First-principles data

Compound & Symmetry & System & Method & Remark & Result \\
\hline
B-tantala & C2/c & Gd_Ta center & r2SCAN with HSE06 band edges & a further charge may be stable & highest stable defect charge state 0.00 e; minimum stable charge state -2 e \\
bare Ru(0001) surface relative to amorphous SiO2 with 4.1 OH nm⁻² & - & initial uptake of MoCl5 after the inhibitor 3-hexyne (100 Pa; a layer with a one-molecule gap in each cell wherever it stays), precursor supplied at 10 Pa & transition-state theory on r2SCAN+rVV10 (no better than guessing on published processes) & this method missed its lab check on sticking probabilities; first steps on ideal surfaces, not a film's selectivity; one patch of a glass that a learned potential made; the slab has a lower form; this approach missed its lab check on selectivity; uptake on Ru(0001) may be too high; uptake on SiO2 may be too low & log10 of the ratio of the uptake rate on Ru(0001) to that on SiO2 at 250 °C 1.0; log10 of the ratio of the uptake rate on Ru(0001) to that on SiO2 at 400 °C 1.8; log10 of the ratio of the uptake rate on Ru(0001) to that on SiO2 at 550 °C 2.2 \\